DFT results

Co3 Si1 (space group Fm-3m) by LAK -> mean density of states in a window of roughly ±0.2 eV centred on E_F 0.693 states/eV per atom, average Fermi velocity 3.827 10⁵ m/s, spin polarization near the Fermi level -57.34 %, largest local spin magnetic moment μ_spin 1.993 μ_B
Nb1 Si4 V1 W2 (space group Pmm2) by hybrid DFT (HSE06) -> mean density of states in a window of roughly ±0.2 eV centred on E_F 0.387 states/eV per atom
titanium(I) fluoride (TiF) (space group R-3m), at a pressure of 1.5 GPa by r2SCAN+D3(BJ)-ATM -> mean density of states in a window of roughly ±0.2 eV centred on E_F 0.321 states/eV per atom, average Fermi velocity 1.601 10⁵ m/s
MgHf2C (space group R3m) by DFT-LDA -> mean density of states in a window of roughly ±0.2 eV centred on E_F 0.623 states/eV per atom, average Fermi velocity 3.183 10⁵ m/s